{"compound": "clean Ru(0001) compared with amorphous SiO2 with an OH density of 4.1 nm⁻²", "system": "initial uptake of WCl5 with no inhibitor, under 10 Pa of precursor", "method": "transition-state theory on rev-vdW-DF2//r2SCAN+rVV10 (no better than guessing on published processes)", "remark": "this method missed its lab check on sticking probabilities; first steps on ideal surfaces, not a film's selectivity; one patch of a glass that a learned potential made; the slab has a lower form; this approach missed its lab check on selectivity; uptake on Ru(0001) may be too high", "log10 of the ratio of the uptake rate on Ru(0001) to that on SiO2 at 250 °C": 1.3, "log10 of the ratio of the uptake rate on Ru(0001) to that on SiO2 at 400 °C": 2.0, "log10 of the ratio of the uptake rate on Ru(0001) to that on SiO2 at 550 °C": 2.3}